monoclinic HfO2 (P2_1/c), W incorporated on the Hf sublattice neighboring Sn incorporated on the Hf sublattice, charge -2, spin 1, about C1 symmetry, nucleus: O with 3 Hf at 2.15 to 2.21 Å and 1 W at 2.16 Å, 2.16 Å from the atom with the most spin by r²SCAN on HSE06 geometries (remark: in a test radical the isotropic part was over 25% off the all-electron value) => isotropic hyperfine interaction with the oxygen-17 nucleus -4.39 MHz, anisotropic ¹⁷O hyperfine coupling constant b (A∥ = a + 2b) -1.98 MHz